First-principles data

| Compound | Space group | System | Method | Remark | Result |
|---|---|---|---|---|---|
| a-GeSe | - | reaction Ge-Ge + H2S → Ge-SH + H-Ge of one molecule with one Ge-Ge bond, at a representative 2.6 Å bond whose attacked Ge binds 3 Se and 1 Ge and whose leaving Ge binds 2 Se and 1 Ge at 94° and 103° to the bond | r²SCAN+rVV10 | barely checked against measurements; a learned potential made the glass; other bonds change too; probably about 0.2 eV too low, to judge by coupled cluster on molecules; includes the molecule's move from another atom, where it may react more easily; the attacked bond doesn't fully break | ΔE‡ relative to the molecule's lowest minimum beside the bond 1.07 eV |
| bare (110)-oriented NiAl surface | - | ordered monolayer of the amine C6H7N (R-NH2 → RNH2*, R = phenyl), 4.33 molecules/nm², 2 per cell | rev-vdW-DF2 | this kind of calculation missed its lab check; such tilts were far too large | average tail tilt angle from the surface normal 31 deg |
| non-polar orthorhombic (Pbcn) HfO2 with Y on 6.25% of the cation sites and compensating vacancies on 1.56% of the O sites, with the dopants filling adjacent cation planes in turn, normal to the polar phase's c axis | - | variable-cell relaxation to zero stress, Hf30Y2O63 supercell | r²SCAN+rVV10 | - | short lattice constant of the pseudocubic cell 4.958 Å; intermediate axis length of the pseudocubic unit cell 5.197 Å; long-axis lattice parameter of the pseudocubic cell 5.648 Å |
| amorphous InGaZnO4 generated with a cooling rate of 270 K/ps | - | O atom (bonded to 1 In and 2 Ga; 2.79 Å from the defect) at an O vacancy with one H 2.7 Å away (charge -1; as H on metal; the missing O was bonded to 1 In, 1 Ga and 1 Zn; the metals nearest to the vacant site are In at 1.3 Å, Ga at 1.6 Å, Zn at 2.7 Å, In at 3.1 Å and Ga at 3.4 Å) | HSE06 on r²SCAN geometries | such values missed their lab check; a learned potential made the glass; metals trap two of the electrons, and in HSE06 such forms are almost never as stable as charge +1 | ¹⁷O quadrupole coupling C_Q (eQV_zz/h) 6.48 MHz |
| C | Fd-3m | Co on C's site, charge -2, spin 3/2, about Td symmetry, nucleus: C with 3 C at 1.49 Å and 1 Co at 1.78 Å, 1.78 Å from the atom with the most spin, mean of 4 alike | HSE06 hybrid DFT | - | isotropic ¹³C hyperfine coupling constant -5.14 MHz; axial component b of the carbon-13 hyperfine tensor (A∥ = a + 2b) 5.55 MHz; Voronoi spin population of the atom 0.115 electrons; local p-channel spin population (PAW-sphere projection) 0.059 electrons |
| amorphous Ga-Zn oxide (Ga:Zn = 5:1) | - | O atom (bonded to 3 Ga and 1 Zn at 1.92 to 2.25 Å), defect-free, quenched sample 4 | HSE06 on r²SCAN geometries | such values missed their lab check; a learned potential made the glass | ¹⁷O quadrupole coupling C_Q (eQV_zz/h) -2.72 MHz |
| ZrAl3 | I4/mmm | D023 structure, in shear on (010) along [100], other stresses relaxed | RPBE | - | shear component of the Cauchy stress at an imposed shear strain of 1.4% 1.36 GPa; shear component of the Cauchy stress at an imposed shear strain of 3.5% 3.38 GPa; shear component of the Cauchy stress at an imposed shear strain of 7% 6.60 GPa; shear component of the Cauchy stress at an imposed shear strain of 10.5% 9.42 GPa; shear component of the Cauchy stress at an imposed shear strain of 14% 11.8 GPa; shear component of the Cauchy stress at an imposed shear strain of 17.5% 13.5 GPa |
| a-GaZnO (Ga:Zn = 1:2) | - | Ga atom (bonded to 5 O at 1.87 to 2.15 Å), pristine, quenched model 5 | HSE06 on r²SCAN geometries | such values missed their lab check; a learned potential made the glass | C_Q(⁷¹Ga) 15.9 MHz |
| gas-phase dissociative ionization InCl2(hfac) + e⁻ → InCl2 + hfac⁺ (rearranged) + 2 e⁻ | - | hfac: hexafluoroacetylacetonato | r²SCAN-D4//ωB97X-D3(BJ) | not checked against measurements | thermodynamic threshold (T = 0 K) 13.75 eV |
| zero-bias MIM junction of FE ZrO2(001) (Pca2_1) with W(110) on both sides | - | 8 cation planes thick, bcc W strained to fit the film, abrupt single-domain model, polarization counted from cubic fluorite, with 1/2 F added for each outermost cation at its top interface, polarized toward the top interface | PBEsol on r²SCAN+rVV10 geometries | the same calculation in HSE06 missed its lab check | electron Schottky barrier height with polarization pointing away from the interface 1.32 eV; conduction-band offset from the electrode Fermi level (P toward the interface) 1.48 eV; Schottky barrier for holes Φ_Bp (P away from the contact) 2.52 eV; φ_Bp at the interface where P points from the film into the electrode 2.36 eV |
| rhombohedral LaAlO3 | R-3c | Ge on La's site, with the pure elements as reservoirs | rev-vdW-DF2 with HSE06 band edges | not checked against measurements | E_form (E_F at midgap) 7.02 eV; thermodynamically stable charge state at E_F = E_VBM + E_g/2 -1 e |
| a-GaZnO (Ga:Zn = 1:1) | - | Ga atom (bonded to 4 O at 1.84 to 1.92 Å), pristine, quenched model 3 | r2SCAN meta-GGA | such values missed their lab check; a learned potential made the glass | C_Q(⁷¹Ga) 13.1 MHz; asymmetry parameter of the nuclear quadrupole interaction 0.32 |
| 3C-SiC | - | Mo dopant on a Si site, total magnetization (μB): 0 for q = +2, 1 for q = +1 | HSE06 + one-dimensional multiphonon theory | other routes probably dominate; such values missed their lab check badly, and real capture can be far faster | direct NMP hole capture cross section, 300 K, charge state +1 3.5e-24 cm²; direct NMP hole capture cross section, 450 K, charge state +1 7.5e-24 cm²; hole capture coefficient C_p at 300 K by direct multiphonon capture, initial charge state +1 3.1e-17 cm³/s; E_a(σ_p) near 300 K, q = +1 before capture 0.05 eV |
| amorphous oxide with a metal composition of In:Ga:Zn = 3:2:1 | - | O vacancy holding one H (charge 0; as H on metal; the missing O was bonded to 4 In; nearest metals In at 2.1 Å, In at 2.1 Å, In at 2.1 Å, In at 2.6 Å and In at 2.9 Å) | r2SCAN meta-GGA | not checked against measurements; a learned potential made the glass; it may ionize in a larger cell; this form is never the stable one in HSE06 | overall ESR hyperfine broadening from In, Ga and H nuclei (standard deviation σ) 345.2 mT; rms width of the whole ESR spectrum from In, Ga and H hyperfine coupling with the dominant nucleus omitted 197.9 mT; normalized participation ratio of the spin density (~170-atom cell) 0.048 |
| H interstitial close to the Ge(110)/GeO2 interface | - | 1.3 Å deep in the amorphous GeO2 measured from interface #2, number of O bonds 1 for charge +1 e and 1 for charge -1 e | HSE06 hybrid DFT | one site in one model; one charge is only metastable; its rebonding leaves an atom further out short of a bond; the H stays a proton, with its electrons on the stack's own atoms; this method missed its lab check; includes rebonding | vertical trap level E_T − E_V(Ge) for charge 0 → +1 -0.09 eV; reorganisation energy released in charge state +1 after vertical charge transition from 0 1.02 eV; ΔQ between the relaxed geometries of charge states +1 and 0 14.1 amu^½ Å |
| one HF molecule on pristine freestanding 1L InSe | - | physisorbed | r²SCAN+rVV10 | - | centre-of-mass distance to the sheet's mid-plane 5.26 Å; angle between the line from the molecule's F to its H and the normal that points away from the sheet 129 degrees; Bader charge of the molecule -0.05 e; d_min(H_mol–Se_sheet) 2.37 Å; r_FH of the molecule 0.940 Å; maximum atomic displacement in the sheet 0.07 Å |
| clean Cu(111) surface | - | O atom (bonded to 3 Cu of the surface) of the adsorbed product of the step OH* → O* + H* (earlier: OH is adsorbed alone), adsorbed at an areal density of 1.14/nm² | r²SCAN+rVV10 | the product may have lower forms | shortest O–Cu_surf bond distance 1.86 Å; distance from O to the farthest surface Cu atom bonded to it 1.89 Å; perpendicular height above the outermost heavy atom of the adsorbate-free substrate 1.2 Å |
| BaTiO3 (perovskite, 8 f.u. cell, 1 Sr in place of Ba, 1 Zr in place of Ti) | - | single SQS realization, relaxed to zero stress then held at constant strain, R3m symmetry, a ≤ b ≤ c in the pseudocubic frame, monodomain state at 0 K | DFT-LDA | the same calculation in r2SCAN+rVV10 missed its lab check; the cell is polar, so this may be a frozen ferroelectric's response | mean static relative permittivity 60.0; static κ along the a axis 60.0; static dielectric tensor component ε_bb 60.0; static permittivity ε_c 60.0 |
| amorphous oxide with a metal composition of In:Ga:Zn = 5:1:6 | - | O atom (bonded to 2 In and 2 Zn; 3.18 Å from the defect) at an O vacancy holding two H (charge +2; as one H on metal and a hydroxyl; the missing O was bonded to 1 In and 2 Zn; nearest metals Zn at 1.9 Å, Zn at 2.0 Å, In at 2.2 Å, Zn at 2.7 Å and Zn at 3.1 Å) | r2SCAN meta-GGA | such values missed their lab check; a learned potential made the glass | ¹⁷O quadrupole coupling C_Q (eQV_zz/h) 1.84 MHz; asymmetry parameter of the nuclear quadrupole interaction 0.74 |
| P_S in freestanding 1L WS2 (2H phase, biaxial strain ε = +2%) | - | - | rev-vdW-DF2 | a lower bound, as the guest's own compounds aren't counted; not checked against measurements | E_f (q = 0), W-rich, μ_P from black P 0.66 eV; E_f (q = 0), S-rich, μ_P from black P 1.88 eV |
| elementary step N2* → 2N* on Mo(321) in the presence of 12.6 NH* per nm² | - | simulation cell of 1.11 nm² in the surface plane | optB88-vdW//rev-vdW-DF2 | the same calculation in rev-vdW-DF2 missed its lab check on clean surfaces' barriers; the barrier may be too high, as the path starts above the reactants' lowest state; the layer rearranges into a higher form than its reference, and a lower one may exist | reaction barrier measured from the adsorbed reactant 0.91 eV; reverse E_a relative to isolated adsorbed products 2.82 eV; ΔE_TS relative to the clean surface (gas-phase reference for both) 1.79 eV |
| amorphous Ga2O3 | - | O atom (bonded to 3 Ga; 3.17 Å from the defect) at an O vacancy holding two H (charge +2; as one H on metal and a hydroxyl; the missing O was bonded to 3 Ga; nearest metals Ga at 1.8 Å, Ga at 1.8 Å, Ga at 2.3 Å, Ga at 2.9 Å and Ga at 3.3 Å) | HSE06 on r²SCAN geometries | such values missed their lab check; a learned potential made the glass | ¹⁷O quadrupole coupling C_Q (eQV_zz/h) 5.72 MHz |
| interstitial O in amorphous Ga-Zn oxide (Ga:Zn = 2:1) | - | at a site where it rests at charge 0 as a peroxide ion, with O bonded to Ga at 1.95 Å, Zn at 2.03 Å, Ga at 2.03 Å, and O bonded to Ga at 1.99 Å, Zn at 2.22 Å | r2SCAN meta-GGA | a learned potential made the glass; not checked against measurements, and a related check on crystals missed; a single hole may be bound too weakly; one site in one model; includes a lasting rearrangement of the glass; a lower form of another sort isn't counted; the holes would rather be in the valence band | effective correlation energy U_eff -0.91 eV |
| amorphous HfSiO4 | - | reaction Hf-O + HBr → Hf-Br + H-O of one molecule with one Hf-O bond, at one 2.11 Å bond picked as typical, with the attacked Hf bonded to 6 O, and the leaving O to 1 Si and 2 Hf at angles of 92° and 135° to the bond | r²SCAN+rVV10 | a learned potential made the glass | zero-point shift in the energy of the molecular precursor state at the bond (free gas and empty glass as reference) 0.08 eV |